At the DFT (r2SCAN) level, Ni3Si in P63/mmc, no. 194 shows a shear modulus G of 79 GPa and a Young's modulus of 213 GPa. Experimentally, Ni3Si (Pm-3m) has a Young's modulus of 139.3 GPa.
According to DFT (r2SCAN), C2GdRu6Sc in Fm-3m, no. 225 has a shear modulus G of 140 GPa and a Young's modulus of 351 GPa.
At the DFT (r2SCAN) level, Al2BaSe4 in I422, no. 97 shows a shear modulus G of 19 GPa and a Young's modulus of 47 GPa.
At the r2SCAN+rVV10 level, PaSe4Tl3 in P2/c, no. 13 shows a shear modulus G of 7 GPa and a Young's modulus of 21 GPa.
At the DFT-PBE level, α-O2Pb shows a shear modulus G of 39 GPa and a Young's modulus of 104 GPa.
According to DFT (r2SCAN), D019 YAl3 in P63/mmc has a shear modulus G of 45 GPa and a Young's modulus of 112 GPa.
At the DFT (r2SCAN) level, TaRhPt in Imm2 shows a shear modulus G of 90.5 GPa and a Young's modulus of 244 GPa.
At the DFT (r2SCAN) level, Co9Ga8Ge2 in R-3m, no. 166 shows a shear modulus G of 87 GPa and a Young's modulus of 225 GPa.
According to DFT (r2SCAN), CLu2Sb in P63/mmc, no. 194 has a shear modulus G of 56.7 GPa and a Young's modulus of 143 GPa.
According to DFT (r2SCAN), Gd2C in Fd-3m has a shear modulus G of 26 GPa and a Young's modulus of 68 GPa.
According to DFT (r2SCAN), Ga3Ni2 in P-3m1, no. 164 has a shear modulus G of 77 GPa and a Young's modulus of 196 GPa.
At the DFT (r2SCAN) level, Yb2Sn in P63/mmc shows a shear modulus G of 29.5 GPa and a Young's modulus of 73 GPa.
According to DFT (r2SCAN), C2PTaV2 in P63/mmc, no. 194 has a shear modulus G of 176 GPa and a Young's modulus of 427 GPa.
At the DFT (r2SCAN) level, B4CeCo6Y in P6/mmm, no. 191 shows a shear modulus G of 135 GPa and a Young's modulus of 335 GPa.
According to DFT (r2SCAN), FeLi3N2 in Ibam, no. 72 has a shear modulus G of 75 GPa and a Young's modulus of 179 GPa.
According to r2SCAN+U, KMn3O6 in P21/c, no. 14 has a shear modulus G of 34.6 GPa and a Young's modulus of 87 GPa.
At the DFT (r2SCAN) level, beta-Be3N2 shows a shear modulus G of 189 GPa and a Young's modulus of 442 GPa.
According to DFT (r2SCAN), AlAuTi in P63/mmc, no. 194 has a shear modulus G of 63 GPa and a Young's modulus of 163 GPa.
At the DFT (r2SCAN) level, Be22Re in Fd-3m, no. 227 shows a shear modulus G of 163 GPa and a Young's modulus of 353 GPa.
According to r2SCAN+rVV10, Cu2O3 in Fdd2, no. 43 has a shear modulus G of 57 GPa and a Young's modulus of 149 GPa.
At the DFT-PBE level, CuNiTi2 in Pmmn, no. 59 shows a shear modulus G of 26 GPa and a Young's modulus of 73 GPa. As measured, CuNiTi2 (amorphous) has a Young's modulus of 93 GPa.
According to DFT (r2SCAN), OsSbTa in F-43m, no. 216 has a shear modulus G of 84 GPa and a Young's modulus of 221 GPa.
According to r2SCAN+rVV10, C2HoLiN4 in C2/m, no. 12 has a shear modulus G of 21 GPa.
At the DFT (r2SCAN) level, Cu4Ge4Y3 in Immm, no. 71 shows a shear modulus G of 74 GPa and a Young's modulus of 180 GPa.
According to DFT (r2SCAN), In2LiTi in P4/mmm, no. 123 has a shear modulus G of 38 GPa and a Young's modulus of 95 GPa.
According to DFT-PBE, C5Mo3V2 in P63/mmc, no. 194 has a shear modulus G of 209 GPa and a Young's modulus of 519 GPa.
At the DFT (r2SCAN) level, B3Ir2 in R-3m, no. 166 shows a shear modulus G of 82 GPa and a Young's modulus of 225 GPa.
At the DFT (r2SCAN) level, GaNV3 in Cmcm, no. 63 shows a shear modulus G of 95 GPa and a Young's modulus of 238 GPa.
At the DFT (r2SCAN) level, CFeW in Pnma, no. 62 (spin-paired calculation) shows a shear modulus G of 168 GPa and a Young's modulus of 434 GPa.
According to DFT-PBE, BaPt2 in P6/mmm, no. 191 has a shear modulus G of 32.1 GPa and a Young's modulus of 85 GPa.
At the DFT-PBE level, Ga5Pd in I4/mcm, no. 140 shows a shear modulus G of 34.2 GPa and a Young's modulus of 88 GPa.
At the DFT (r2SCAN) level, AlEuPt in Pnma, no. 62 shows a shear modulus G of 26 GPa and a Young's modulus of 72 GPa.